DFT results

Sr₃SnGe₂F₁₈ [Immm] / DFT-HSE06 / SrSnF₆–SrGeF₆ mixing energy (Fm3̄m endmembers as reference) 4.074 meV/atom